DFT results

At the r2SCAN+U level, Cu6MgOF11 [P1] shows an electrons per atom (filled shells, Cu 3d) of 9.3, a band centre from the valence band top (filled shells, Cu 3d) of -3.89 eV, an electrons per atom (filled shells, O 2p) of 5.1, a band centre from the valence band top (filled shells, O 2p) of -4.14 eV, an electrons per atom (filled shells, F 2p) of 5.7 and a band centre from the valence band top (filled shells, F 2p) of -5.02 eV.
At the r²SCAN level, Ag6Zn3F14 [P3] shows an electrons per atom (filled shells, Ag 4d) of 9.7, a band centre from the valence band top (filled shells, Ag 4d) of -1.19 eV, an electrons per atom (filled shells, Zn 3d) of 9.9, a band centre from the valence band top (filled shells, Zn 3d) of -4.18 eV, an electrons per atom (filled shells, F 2p) of 5.7 and a band centre from the valence band top (filled shells, F 2p) of -3.54 eV.
According to r²SCAN, Sc2FeRu4RhB2 [P4/mbm] has an electrons per atom (filled shells, Rh 4d) of 8.2, a band centre from the Fermi level (filled shells, Rh 4d) of -3.36 eV, an electrons per atom (filled shells, B 2p) of 2.4 and a band centre from the Fermi level (filled shells, B 2p) of -4.06 eV.
At the r²SCAN level, LaRhSi [Pnma] shows an electrons per atom (filled shells, La 5d) of 2.4, a band centre from the Fermi level (filled shells, La 5d) of -2.67 eV, an electrons per atom (filled shells, La 4f) of 0.2, a band centre from the Fermi level (filled shells, La 4f) of -2.04 eV, an electrons per atom (filled shells, Rh 4d) of 8.3 and a band centre from the Fermi level (filled shells, Rh 4d) of -2.94 eV.
According to r²SCAN, BeP2O6 [P2_1/c] has an electrons per atom (filled shells, P 3p) of 1.1, a band centre from the valence band top (filled shells, P 3p) of -5.67 eV, an electrons per atom (filled shells, O 2p) of 5.0 and a band centre from the valence band top (filled shells, O 2p) of -2.86 eV.
According to r2SCAN+rVV10, AgAuTeSe3 [P2_1/m] has an electrons per atom (filled shells, Te 5p) of 4.3, a band centre from the Fermi level (filled shells, Te 5p) of -3.11 eV, an electrons per atom (filled shells, Se 4p) of 4.3 and a band centre from the Fermi level (filled shells, Se 4p) of -3.71 eV.
According to r²SCAN, pyrochlore-type Pd2In2O7 has an electrons per atom (filled shells, Pd 4d) of 7.8, a band centre from the valence band top (filled shells, Pd 4d) of -3.46 eV, an electrons per atom (filled shells, In 5s) of 0.6, a band centre from the valence band top (filled shells, In 5s) of -4.78 eV, an electrons per atom (filled shells, In 5p) of 0.7 and a band centre from the valence band top (filled shells, In 5p) of -3.22 eV.
According to r²SCAN, La6Sb4O12Te3 [Fd-3m] has an electrons per atom (filled shells, Sb 5p) of 1.7, a band centre from the valence band top (filled shells, Sb 5p) of -5.34 eV, an electrons per atom (filled shells, O 2p) of 4.9, a band centre from the valence band top (filled shells, O 2p) of -4.77 eV, an electrons per atom (filled shells, Te 5s) of 1.7 and a band centre from the valence band top (filled shells, Te 5s) of -11.22 eV.